Y2InN (Cmcm, #63), (021) surface
functional: r²SCAN
work function: 3.4 eV

Co4N (Pm-3m, #221), (111) surface
functional: r²SCAN
work function: 5.3 eV

IrO3 (R-3c, #167), (10-11) surface
functional: r²SCAN
work function: 6.8 eV

Rb3Zn4As4Br (P4/mmm, #123), (001) surface
functional: r²SCAN
work function: 1.9 eV

V3W6Mo2 (C2/m), (80-1) surface
functional: r²SCAN
work function: 4.8 eV

RaZrSe3 (P63/mmc, #194), (11-20) surface
functional: r2SCAN+rVV10
work function: 5.2 eV

Ru7IrO16 (Immm), (114) surface
functional: r²SCAN
work function: 5.3 eV

ScHfB4 (P6/mmm, #191), (11-28) surface
functional: r²SCAN
work function: 3.8 eV

Y4ZrIr2 (C2/c, #15), (111) surface
functional: r²SCAN
work function: 2.9 eV

AgZn3 (P-4m2, #115), (112) surface
functional: r²SCAN
work function: 4.3 eV

Fe2CoRh (Pmma, #51), (112) surface
functional: r²SCAN
work function: 4.8 eV

V3B2 (P4/mbm, #127), (111) surface
functional: r²SCAN
work function: 4.6 eV

TiPt4Zn2Al (P4/mmm, #123), (112) surface
functional: GGA-PBEsol
work function: 4.8 eV

Hf3C2N (C2/m, #12), (10-1) surface
functional: r²SCAN
work function: 3.0 eV

BiRu2O7 (I212121, #24), (110) surface
functional: r²SCAN
work function: 6.3 eV

CsCu3Se3 (P63/mcm), (10-12) surface
functional: r2SCAN+rVV10
work function: 4.5 eV

TiVC2 (Fd-3m), (100) surface
functional: r²SCAN
work function: 4.1 eV

Pr2BC2 (C2/m), (013) surface
functional: r²SCAN
work function: 3.3 eV

ThReCo (Imma, #74), (101) surface
functional: r²SCAN
work function: 2.7 eV

Ti5SnTe2 (I4/mcm), (111) surface
functional: r2SCAN+rVV10
work function: 4.0 eV

Ti2MoC3 (Immm, #71), (130) surface
functional: r²SCAN
work function: 3.9 eV

TaVTc2 (Fm-3m, #225), (211) surface
functional: r²SCAN
work function: 4.0 eV

Fe9Sn (P4/m), (210) surface
functional: r²SCAN
work function: 4.4 eV

TiNb2C3 (I41/amd, #141), (100) surface
functional: r²SCAN
work function: 3.6 eV

Mg2AgB3 (P-3m1, #164), (0001) surface
functional: r²SCAN
work function: 4.1 eV

BaPd5Sb4 (P4/n, #85), (310) surface
functional: r²SCAN
work function: 4.1 eV

Sc3ON (R-3), (10-14) surface
functional: r²SCAN
work function: 2.9 eV

KBa3O2 (Pmmn, #59), (001) surface
functional: r²SCAN
work function: 2.2 eV

Cu3As (I-43d), (100) surface
functional: r²SCAN
work function: 4.8 eV

SrBeSi (P63/mmc, #194), (0001) surface
functional: r²SCAN
work function: 1.9 eV

Pd7Zn8 (Immm), (110) surface
functional: r²SCAN
work function: 4.7 eV

TlEu6Ag3Te14 (P63/mcm), (11-20) surface
functional: r2SCAN+rVV10
work function: 4.8 eV